Computed values

formula; symmetry; system; method; remark; conduction-band effective mass [m_e]
HfSi4C5; No. 156; -; GFN1-xTB (tight binding); doubtful; 7.31
In4SeS3; Pm; +2.4% shear strain between [001] and [010]; MS2; doubtful: the k-points may have missed a band edge, or a crossing of bands; 0.35
Sn6CdCaS8; No. 111; -; DFT-PBE; -; 0.54
HfZr3S8; P-4m2; -; PW91; -; 0.20
ordered Ga0.75Al0.25N; No. 6; shear strain of +4.5% between the [010] and [001] directions; DFT-r2SCAN; -; 0.22
KBiO2; R-3m; -; DFT-PBE; -; 0.35
La2Na2Si3O10; No. 139; biaxially strained by -2.4% in the (001) plane, cell otherwise fixed; DFT-r2SCAN; -; 1.11
AlInSc2N4; No. 10; uniaxial strain ε = +0.75% along [001]; DFT-PBE; -; 0.53
indium monoselenide; -; free-standing 2D crystal, in-plane strain: +2%, biaxial; GLLB-SC; -; 0.20
K2ZrO3; Pnma; +2.25% shear strain between [001] and [010]; DFT-r2SCAN; -; 0.54
SrAl2SnO6; Imm2; -; PBE+U; -; 0.29
MoW3S2Se6; No. 156; +1.6% biaxial strain parallel to (0001); GLLB-SC; -; 0.66